Relaxed structures from a DFT study of the reaction O-H* + TiCl4 → O-TiCl3* + HCl (first ligand exchange) on amorphous HfO2 with 6.7 OH per nm²

They can include metastable forms, forms that only their symmetry keeps from distorting, and reference structures, such as a clean host or a free molecule. Many lattices were held, and may come from another functional. Learned potentials proposed many of the starting structures, and made any amorphous part.

A slab (3 Cl, 13 H, 28 Hf, 63 O and 1 Ti atoms), relaxed in r2SCAN+rVV10 with the first 49 atoms held:
108
Lattice="11.0452 0 0 -0.3012 10.8186 0 0 0 27.5" pbc="T T F"
H 3.936 6.808 6
O 4.146 7.474 6.655
H 0.503 1.544 7.021
H 2.618 3.776 7.006
O 1.034 0.885 7.479
O 1.971 3.436 7.627
H 6.892 8.544 7.691
O 1.544 9.102 7.87
O 9.528 8.735 8.066
Hf 3.057 7.979 8.209
H 4.377 10.627 8.22
O 2.018 6.307 8.3
O 4.565 9.685 8.312
O 6.901 8.256 8.61
Hf -0.088 9.996 8.558
O 10.165 4.413 8.75
Hf 2.333 1.742 8.914
O 4.261 1.958 8.916
Hf 1.026 4.792 8.981
H 6.879 6.044 8.958
O 9.872 0.572 9.287
O 6.962 5.309 9.578
O 7.57 2.533 9.751
Hf 8.725 8.243 9.782
O 1.72 0.124 9.932
Hf 5.617 9.168 10.042
O 1.548 3.061 10.13
Hf 8.717 4.309 10.109
O 3.958 7.954 10.117
Hf 5.618 2.347 10.356
O 9.403 6.454 10.39
O 10.53 9.066 10.431
O 5.564 0.263 10.567
Hf 8.797 1.012 10.78
O 7.66 9.826 10.836
O 0.983 5.385 10.872
O 5.046 4.194 10.951
O 6.887 7.56 10.973
O 9.74 2.813 11.216
Hf 6.206 5.764 11.69
O 1.466 8.172 11.661
Hf 0.732 10.249 11.7
Hf -0.152 6.857 11.828
Hf 0.517 3.438 11.92
O 7.726 4.499 11.956
O 4.279 2.08 12.061
O 6.846 1.814 12.203
Hf 3.387 7.977 12.179
O 5.192 9.052 12.168
O 9.959 0.161 12.261
O 0.979 1.473 12.334
O 4.179 6.115 12.328
Hf 5.16 0.302 12.634
O 10.298 5.036 12.588
O 2.802 10.171 12.552
Hf 4.017 4.006 12.753
O 9.413 8.105 12.785
Hf 7.386 8.687 12.754
O 2.085 3.846 13.154
O 6.788 6.859 13.481
O 6.684 10.45 13.502
Hf 7.474 3.13 13.612
O 5.764 4.258 13.604
O 0.457 9.914 13.728
O 0.402 6.868 13.9
Hf 10.788 1.063 13.983
O -0.079 3.155 14.221
O 3.031 8.115 14.244
O 8.855 1.727 14.256
O 4.411 0.224 14.518
Hf 10.229 5.155 14.573
Hf 10.165 8.61 14.738
O 8.272 4.719 14.767
H 5.726 4.985 14.827
O 7.945 8.754 14.847
Hf 2.261 10.099 14.755
O 3.179 5.185 14.962
Hf 7.912 0.138 15.15
O 1.573 1.23 15.063
O 6.56 1.87 15.082
Hf 1.843 3.324 15.156
O 3.891 2.89 15.325
Hf 7.465 6.668 15.408
Hf 1.922 6.815 15.366
O 9.626 10.525 15.381
O 9.494 6.851 15.578
O 0.753 5.055 15.809
O 5.786 5.441 15.758
O 1.003 8.623 15.845
Hf 4.939 1.342 16.112
Hf 4.166 4.665 16.7
O 3.162 10.662 16.688
O 6.247 10.775 16.737
O 6.585 7.759 16.969
O 2.984 6.442 17.149
H 6.103 9.899 17.132
O 2.355 3.625 17.24
O 5.117 2.897 17.548
H 2.718 10.488 17.524
H 1.673 4.185 17.632
H 3.271 7.1 17.811
Cl 7.966 5.349 17.91
H 5.775 3.076 18.229
O 5.088 5.483 18.523
Ti 6.391 7.023 18.509
H 4.404 5.735 19.16
Cl 4.488 8.263 19.205
Cl 7.714 7.977 20.022

A slab (3 Cl, 13 H, 28 Hf, 63 O and 1 Ti atoms), relaxed in r2SCAN+rVV10 with the first 49 atoms held:
108
Lattice="11.0452 0 0 -0.3012 10.8186 0 0 0 27.5" pbc="T T F"
H 3.936 6.808 6
O 4.146 7.474 6.655
H 0.503 1.544 7.021
H 2.618 3.776 7.006
O 1.034 0.885 7.479
O 1.971 3.436 7.627
H 6.892 8.544 7.691
O 1.544 9.102 7.87
O 9.528 8.735 8.066
Hf 3.057 7.979 8.209
H 4.377 10.627 8.22
O 2.018 6.307 8.3
O 4.565 9.685 8.312
O 6.901 8.256 8.61
Hf -0.088 9.996 8.558
O 10.165 4.413 8.75
Hf 2.333 1.742 8.914
O 4.261 1.958 8.916
Hf 1.026 4.792 8.981
H 6.879 6.044 8.958
O 9.872 0.572 9.287
O 6.962 5.309 9.578
O 7.57 2.533 9.751
Hf 8.725 8.243 9.782
O 1.72 0.124 9.932
Hf 5.617 9.168 10.042
O 1.548 3.061 10.13
Hf 8.717 4.309 10.109
O 3.958 7.954 10.117
Hf 5.618 2.347 10.356
O 9.403 6.454 10.39
O 10.53 9.066 10.431
O 5.564 0.263 10.567
Hf 8.797 1.012 10.78
O 7.66 9.826 10.836
O 0.983 5.385 10.872
O 5.046 4.194 10.951
O 6.887 7.56 10.973
O 9.74 2.813 11.216
Hf 6.206 5.764 11.69
O 1.466 8.172 11.661
Hf 0.732 10.249 11.7
Hf -0.152 6.857 11.828
Hf 0.517 3.438 11.92
O 7.726 4.499 11.956
O 4.279 2.08 12.061
O 6.846 1.814 12.203
Hf 3.387 7.977 12.179
O 5.192 9.052 12.168
O 9.969 0.176 12.253
O 0.997 1.488 12.344
O 4.184 6.12 12.346
Hf 5.16 0.299 12.634
O 10.288 5.042 12.589
O 2.789 10.186 12.551
Hf 7.391 8.701 12.741
Hf 4.042 3.969 12.815
O 9.409 8.105 12.809
O 2.078 3.981 13.148
O 6.768 6.877 13.45
O 6.715 10.467 13.473
Hf 7.479 3.14 13.587
O 5.805 4.314 13.616
O 0.444 9.911 13.728
O 0.395 6.867 13.915
Hf 10.788 1.07 13.985
O -0.056 3.163 14.201
O 3.011 8.117 14.24
O 8.861 1.751 14.278
O 4.472 0.058 14.533
Hf 10.255 5.153 14.577
O 8.287 4.728 14.798
Hf 10.159 8.615 14.769
Hf 2.248 10.088 14.755
H 5.724 4.983 14.934
O 7.903 8.742 14.865
O 6.537 1.874 15.007
O 3.878 2.819 14.958
Hf 7.894 0.155 15.142
O 1.555 1.232 15.072
Hf 1.878 3.338 15.12
O 3.223 5.244 15.095
Hf 7.474 6.638 15.32
Hf 1.92 6.812 15.367
O 9.604 10.529 15.36
O 9.491 6.836 15.605
O 0.766 5.038 15.821
O 5.838 5.445 15.849
O 0.99 8.64 15.85
Hf 4.871 1.413 15.983
O 6.514 0.042 16.726
O 3.094 10.777 16.691
Hf 4.186 4.826 16.906
O 2.46 3.537 17.182
O 2.92 6.572 17.206
O 7.015 7.468 17.182
H 6.043 10.03 17.186
H 2.761 0.104 17.402
O 5.079 2.919 17.438
H 1.743 3.987 17.649
H 2.902 7.071 18.025
H 5.616 3.015 18.231
Cl 9.404 9.042 18.467
O 4.871 5.353 18.659
Ti 7.871 7.447 18.65
Cl 8.802 5.443 18.842
H 5.009 6.111 19.231
Cl 6.415 7.932 20.269
